Simulation summary

- gaseous HfF4(CO)⁻, doublet, anion of: carbonyltetrafluorohafnium: ωB97X-D3(BJ) largest F-Hf-F angle 165 degrees